| Formula | Space group | Functional | Result |
|---|---|---|---|
| monoclinic RhCuLa2O6 | P21/m | r²SCAN | NN Cu–O separation 1.97 Å; NN Rh–O separation 2.01 Å; NN La–O separation 2.38 Å |
| tetragonal Pd6MgAs | P4/mmm | r²SCAN | mean Bader effective charge Q_B of Mg 1.62 e; mean Bader effective charge Q_B of Pd -0.30 e; mean Bader effective charge Q_B of As 0.21 e |
| monoclinic MoCs2O2S2 | P21/c | r2SCAN+rVV10 | C44 11.0 GPa; C55 5.9 GPa; C66 7.5 GPa; C15 -1.6 GPa; C25 -1.4 GPa; C35 -2.4 GPa |
| triclinic Cu2Ba2Te4O11Br2 | P-1 | r2SCAN+U | mean Bader effective charge Q_B of Ba 1.67 e; mean Bader effective charge Q_B of Cu 1.23 e; mean Bader effective charge Q_B of Te 2.32 e; mean Bader effective charge Q_B of Br -0.71 e; mean Bader effective charge Q_B of O -1.24 e |
| tetragonal Au3CuLa2Si4 | P-4m2 | r²SCAN | bulk resistivity times mean free path along the axis where the product is largest 34.0 ×10⁻¹⁶ Ω m² |
| monoclinic Al2InPd8 | C2/m | r²SCAN | C46 9.3 GPa |
| monoclinic NiTaS3 | P21/m | r2SCAN+rVV10 | unscreened Drude plasma frequency ħω_p 2.32 eV; minimum Drude plasma frequency over polarization directions 1.49 eV; lowest plasmon energy 21.08 eV; percentage of solar radiation absorbed by an opaque slab 61 %; VLT (10 nm film) 40 %; width of the hyperbolic frequency range 0.00 eV |
| monoclinic HgO2 | C2/m | HSE | calculated smallest direct band-gap energy E_g,dir 2.79 eV; calculated E_gap with SO coupling 1.85 eV; calculated E_g^dir (with SOC) 2.79 eV |